1. AsClF4 [#1]: r2SCAN+rVV10, averaged at 300 K average hole effective mass 6.98 m0
2. gallium monochloride [#12]: r2SCAN+rVV10, averaged at 300 K average hole effective mass 0.17 m0
3. magnesium tungsten oxide [#216]: r2SCAN, averaged at 300 K average hole effective mass 3.83 m0
4. CdBiO2Br [#11]: r2SCAN+rVV10, averaged at 300 K average hole effective mass 1.80 m0
5. TiLaSbO6 [#149]: r2SCAN+rVV10, averaged at 300 K average hole effective mass 7.54 m0
6. Ga2ZnI4 [#4]: r2SCAN+rVV10, averaged at 300 K average hole effective mass 0.90 m0
7. calcium tin oxide [#161]: r2SCAN+rVV10, averaged at 300 K average hole effective mass 2.46 m0
8. BiLi2NaCl6 [#148]: r2SCAN+rVV10, averaged at 300 K average hole effective mass 4.61 m0
9. MgPbF6 [#148]: r2SCAN+rVV10, averaged at 300 K average hole effective mass 7.01 m0
10. BiYO2Cl2 [#129]: r2SCAN+D4, averaged at 300 K average hole effective mass 1.08 m0
11. thallium tetrachlorogallate [#121]: r2SCAN+rVV10, averaged at 300 K average hole effective mass 1.18 m0
12. lithium hexafluorostannate [#162]: r2SCAN+rVV10, averaged at 300 K average hole effective mass 11.07 m0
13. TlInF6 [R-3]: r2SCAN, averaged at 300 K average hole effective mass 4.74 m0
14. ZrInF7 [#4]: r2SCAN+rVV10, averaged at 300 K average hole effective mass 26.99 m0
15. Bi3YO4Cl4 [#25]: r2SCAN+D4, averaged at 300 K average hole effective mass 1.46 m0
16. hexagonal GaInO3 [#194]: r2SCAN, averaged at 300 K average hole effective mass 2.62 m0
17. TlIF4 [P4/m]: r2SCAN, averaged at 300 K average hole effective mass 1.64 m0
18. Sn2MgCaO6 [#146]: r2SCAN+rVV10, averaged at 300 K average hole effective mass 6.15 m0
19. LiAsClF5 [#1]: r2SCAN+rVV10, averaged at 300 K average hole effective mass 7.49 m0
20. thorium tungstate [#87]: r2SCAN, averaged at 300 K average hole effective mass 6.26 m0
21. vacancy-ordered double perovskite cesium titanium(IV) iodide: r2SCAN+rVV10, averaged at 300 K average hole effective mass 1.09 m0
22. CdBiLiCl6 [#149]: r2SCAN+rVV10, averaged at 300 K average hole effective mass 1.76 m0
23. CdNa2Br2F2 [#139]: r2SCAN, averaged at 300 K average hole effective mass 2.44 m0
24. V2ThCdO8 [#119]: r2SCAN+rVV10, averaged at 300 K average hole effective mass 4.87 m0